{"formula": "gas-phase reaction ZrHCl3 → ZrCl3 + H", "xc": "PBE0-D3(BJ)", "Zr-H distance to the leaving ligand in the reactant [Å]": 1.824, "total Wiberg-Mayer bond order to the leaving ligand": 0.87, "relaxed force constant of the bond that breaks [N/m]": 175, "Bader charge on the leaving ligand in the reactant [e]": -0.49, "electronic dissociation energy to unrelaxed fragments [kJ/mol]": 301}